First-principles data

| Formula | Symmetry | System | Theory | Result |
|---|---|---|---|---|
| rhombohedral MgFeC2O6 | R-3 | iron-site chromium (Cr_{Fe}), substituted fraction x = 1/4 | r2SCAN | lattice constant a 4.663 Å; unit-cell edge length c 15.12 Å; mean dopant–neighbour distance over the 6 closest atoms 2.154 Å; per-atom volume change ΔV/V_0 0.482 % |
| orthorhombic Al2GeSe | Pmmm | - | r2SCAN | volume per atom 18.9 A^3/atom |
| α-cristobalite GeO2 | P41212 | (100) surface, 10.0 Å film | TM | ionisation energy 8.18 eV |
| cubic V6MoFe intermetallic | Pm-3 | - | LDA | DOS within ~0.4 eV of E_F 1.125 states/eV per atom |